At the rev-vdW-DF2 level, subsurface F interstitial in W(110) (6 F adatoms per cell (10.5 nm⁻²), the most weakly bound one moved to its preferred site between 2.15 and 4.3 Å deep while the rest remain adsorbed) shows a height of F above the clean surface's top atoms of -3.59 Å, a distance from F to the nearest W of 2.06 Å, a distance from F to the nearest other F of the layer of 5.31 Å and a Bader charge of F of -0.83 e.
At the rev-vdW-DF2 level, the transition state for diffusion of F into the Ru/Si-terminated CsCl-type RuSi(110) surface (F areal density 1.4 nm⁻², path endpoints: lowest-energy subsurface sites ≤ 2.15 Å and 2.15–4.3 Å deep) shows a height of F above the clean surface's top atoms of -2.30 Å, a distance from F to the nearest Si of 1.63 Å and a Bader charge of F of -0.91 e.
According to rev-vdW-DF2, F(ads) on the Sc-terminated (010) face of ScSi (axes c < a < b, the most weakly bound atom of an adsorbed layer of 10.3 F atoms/nm² (6 per cell), with the others left on the surface, most stable site) has a height of F above the clean surface's top atoms of 1.80 Å, a distance from F to the nearest Sc of 2.11 Å, a distance from F to the nearest other F of the layer of 2.78 Å and a Bader charge of F of -0.77 e.
At the rev-vdW-DF2 level, the saddle-point configuration for an inward F hop at the Al-terminated RuAl(100) surface (5.6 fluorine atoms per square nanometre adsorbed (4 per cell), the most weakly bound one between its most stable site up to 2.15 Å deep and its most stable site 2.15 to 4.3 Å deep, the others staying on the surface) (remark: the saddle leads to a state with another adatom moved) shows a height of F above the clean surface's top atoms of -2.22 Å, a distance from F to the nearest Al of 1.86 Å, a distance from F to the nearest Ru of 2.16 Å, a distance from F to the nearest other F of the layer of 4.81 Å and a Bader charge of F of -0.94 e.